First-principles data

Formula, System, Method, Remark, Result
the aqueous cleavage of the Si-O bond of Si(NH2)3-OSiH3 (a cluster model of silicon oxynitride) by water, "3 further explicit waters, in pure water, a second alternative to the lowest path found, associative path", ωB97M-V/C-PCM//B3LYP-D4, this method missed its lab check, "effective activation Gibbs energy at 25 °C (maximum rise above the lowest preceding minimum, reactants included) 88.2 kJ/mol"
aqueous cleavage of the Si-Si bond of SiH2(OH)-SiH2PH2 (a cluster model of phosphorus-doped silicon) by HF2⁻, "3 added explicit waters, c(etchant) = 1 mol/L, along the associative path", ωB97M-V/C-PCM//B3LYP-D4, this method missed its lab check, "effective activation Gibbs energy at 25 °C (maximum rise above the lowest preceding minimum, reactants included) 63.3 kJ/mol; log10(k_Eyring/s⁻¹) per bond at 25 °C with 1 mol/L etchant 1.7"
Si–O bond cleavage in the silicon oxynitride cluster model Si(NH₂)(OH)₂-OSiH₃ by H₃PO₄ in aqueous solution, "3 added explicit waters, c(etchant) = 1 mol/L, along the associative path", LC-ωPBE-D3(BJ)/SMD//B3LYP-D4, "this method missed its lab check; probably overstates the barrier, as another protonated group would leave first", "effective activation Gibbs energy at 25 °C (maximum rise above the lowest preceding minimum, reactants included) 68.8 kJ/mol; log10(k_Eyring/s⁻¹) per bond at 25 °C with 1 mol/L etchant 0.7"
Si-N cleavage reaction in the SiN_x wet etch by aqueous HF (model cluster Si(NHSiH₃)₂(NH₂)-NHSiH₃), "3 added explicit waters, c(etchant) = 1 mol/L, along the associative path", ωB97M-V/SMD//B3LYP-D4, "this method missed its lab check; probably overstates the barrier, as another protonated group would leave first; ωB97M-V's Si-N barriers are far below those from measured etch rates", "effective activation Gibbs energy at 25 °C (maximum rise above the lowest preceding minimum, reactants included) 71.0 kJ/mol; log10(k_Eyring/s⁻¹) per bond at 25 °C with 1 mol/L etchant 0.4; log_10 of the second-order transition-state theory rate constant per bond in M⁻¹ s⁻¹ (25 °C, dilute limit) 8.1"
aqueous oxidation of the Si-Si bond of Si(BH3⁻)(SiH3)(OH)-SiH3 (a cluster model of silicon with boron) by HO2⁻, "alternative to the lowest reaction path found, via single-step oxidation, 3 extra explicit waters, c(etchant) = 1 mol/L", ωB97M-V/C-PCM//B3LYP-D4, this method missed its lab check; continuum solvation is poor at so high a charge, "effective activation Gibbs energy at 25 °C (maximum rise above the lowest preceding minimum, reactants included) 62.6 kJ/mol"
"aqueous oxidation of the Si-Si bond of SiH(OH)-Si on an edge of a ten-atom cage cut from silicon and capped with H, as on a (100) face (a cluster model of silicon) by peracetic acid", "alternative path (not the lowest found) via multi-step oxidation, 3 extra explicit waters, 1 M etchant", ωB97M-V/SMD//B3LYP-D4, this method missed its lab check, "effective activation Gibbs energy at 25 °C (maximum rise above the lowest preceding minimum, reactants included) 93.8 kJ/mol"
Si-N bond-breaking reaction in wet etching of silicon nitride (modeled as a SiF₃-NHSiH₃ cluster) by aqueous OH⁻ with N(CH₃)₄⁺, "microsolvated by 3 additional H2O, c(preassociated etchant) = 1 mol/L, associative path", LC-ωPBE-D3(BJ)/SMD//B3LYP-D4, this method missed its lab check; ωB97M-V's Si-N barriers are far below those from measured etch rates, "effective activation Gibbs energy at 25 °C (maximum rise above the lowest preceding minimum, reactants included) 59.7 kJ/mol; log10 of the Eyring rate constant per bond (s⁻¹) at 25 °C and 1 M preassociated etchant 2.3"
aqueous cleavage of the Si-O bond of Si(OH)3-OH by acetic acid, "plus 3 explicit H2O, etchant conc. 1 M, proceeding associatively on a path other than the lowest found", PBE0-D3(BJ)/SMD//B3LYP-D4, this method missed its lab check, "effective activation Gibbs energy at 25 °C (maximum rise above the lowest preceding minimum, reactants included) 65.7 kJ/mol"